Simulation summary

ordered CuIn0.5Ga0.5O2 (C2/m), pressurized to 7.5 GPa
functional: LDA
electron effective mass: 0.46 electron masses

InB3O6 (C2)
functional: PBE
electron effective mass: 0.60 electron masses